| formula | symmetry | case | theory | remark | result |
|---|---|---|---|---|---|
| K$_2$VBr$_6$ (111) | Fm$\bar{3}$m, no. 225 | 5.9 Å thick film | BEEF-vdW | - | electron work function 5.89 eV |
| SrMn$_2$Ge$_2$ | Fmmm, no. 69 | - | HSE03 | - | computed E$_{gap}$ 0.00 eV |
| KTlO | C2/m, no. 12 | - | HSE | - | smallest interatomic separation 2.329 Å |
| ZrGe$_2$N$_4$ | Cc, no. 9 | indium incorporated on the zirconium sublattice, dopant: In, 16.7% | HSE | - | computed largest E$_g$ near the Fermi energy 1.547 eV; computed E$_{gap}$ (HOMO-LUMO) 1.547 eV; total spin magnetic moment of the cell 1 Bohr magnetons; largest local magnetic moment (spin contribution) 0.599 Bohr magnetons |
| La$_6$GaSn$_2$ (10$\bar{1}$0) | P$\bar{6}$2m, no. 189 | 7.1 Å thick film | r²SCAN | - | surface energy γ 0.91 J/m2 |
| BaPbO$_2$ | Pmc2$_1$, no. 26 | - | r2SCAN+D3(BJ) | doubtful: the cell and its end members may not have kept one structure | energy relative to the composition-weighted average of PbO and BaO in their Pbcm forms -45.12 meV per atom |
| Hf$_2$IrPd | - | (001)-cut slab, film thickness ~9 Å, plane indexed on the ordered lattice | GGA-PBEsol | - | DOS within ~0.2 eV of E$_F$ 0.682 states/eV per atom |
| Mg$_3$Cu$_2$Zn$_2$P$_4$ | P$\bar{3}$m1, no. 164 | - | r2SCAN+SOC | - | DOS within ~0.4 eV of E$_F$ 0.050 states/eV per atom |
| Mg$_2$GaAl$_2$InO$_8$ | Cm, no. 8 | - | BEEF-vdW | - | electron effective mass m* 0.31 m_0 |
| Nb$_3$Zn | Pm$\bar{3}$n, no. 223 | neutral antisite zinc on the niobium sublattice, Nb-rich environment, 32 atoms per supercell | MACE-MPA-0 (machine-learned potential) | - | formation energy 0.14 eV |
| YRu$_2$BP | Cmcm, no. 63 | - | PET-OMAD-S (machine-learned potential) | - | polycrystalline shear modulus in the Voigt-Reuss-Hill approximation 67.86 GPa; Hill-averaged Young's modulus 181.8 GPa; ω$_{max}$(Γ) of the simulation cell 835.6 cm⁻¹; Poisson's ratio (Hill) 0.340; longitudinal acoustic velocity (polycrystalline average) 6.082 km/s; v$_t$ (polycrystal) 2.996 km/s |
| CrMn3Ni2 | Amm2 | - | MEAM (force field) | doubtful: the cell and its end members may not have kept one structure | energy relative to the composition-weighted average of CrNi$_5$ and CrMn$_5$ in their Amm2 forms -94.99 meV per atom |
| Au2GeSb | R-3m | (11-20) surface, 7.9 Å film | r²SCAN | - | electron work function 4.71 eV |
| CaMn$_2$I$_6$ | P$\bar{3}$1m, no. 162 | - | DD-PBE0 | - | computed largest E$_g$ near the Fermi energy 3.879 eV; computed E$_{gap}$ (HOMO-LUMO) 3.879 eV; largest local magnetic moment (spin contribution) 4.531 Bohr magnetons |
| In$_4$BiP$_3$ | Imma, no. 74 | - | GGA-PBEsol | - | energy relative to the composition-weighted average of InBi and InP in their P42/mnm forms 53.40 meV per atom |
| CsLaTe$_2$ | R3m, no. 160 | - | GGA-PBEsol | - | electron effective mass m* 0.61 m_0 |
| In2GaAlTe4 | I-42m | - | optB88-vdW | - | computed E$_{gap}$ (HOMO-LUMO) 0.076 eV |
| Mg$_3$ZnO$_4$ | Imm2, no. 44 | - | r2SCAN+D3(BJ) | - | E$_{form}$ -2.62 eV/atom |
| Ca2Al2O5 | Fmmm | In substituting for Al (4-fold site), 1 in 8 | r²SCAN | - | computed largest E$_g$ near the Fermi energy 3.186 eV; computed E$_{gap}$ (HOMO-LUMO) 3.186 eV |
| ZrMoAl$_6$ | P4/mmm, no. 123 | - | vdW-DF3-opt2 | - | DOS within ~0.4 eV of E$_F$ 0.404 states/eV per atom |
| MoW3ReS9Te | Cm | - | rVV10 | - | E$_{form}$ -0.70 eV/atom |
| Mg$_2$C | Fm$\bar{3}$m, no. 225 | chlorine incorporated on the carbon sublattice, site fraction 1/16 | mBEEF | doubtful | substitutional energy 2.15 eV |
| Mn2Cl2BrI | Cm | neutral Cl vacancy (site 1 of 2), 24-atom cell, from the pure elements | MACE-MPA-0 (machine-learned potential) | doubtful: it includes the strain energy of another functional's geometry | formation energy 3.12 eV |
| CdHg3S2Te2 | R3m | (11-20) surface, 4.4 Å film | DFT-LDA | - | VBM depth below vacuum 5.53 eV |